Simulation summary

| Crystal | Symmetry | Functional | Volumetric mass density [g cm⁻³] | Energy above the lowest-energy combination of other phases [meV per atom] | Cohesive energy per atom [eV atom⁻¹] |
|---|---|---|---|---|---|
| Na3HfNbSi3O12 | Cc | r2SCAN | 3.93 | 28 | 6.14 |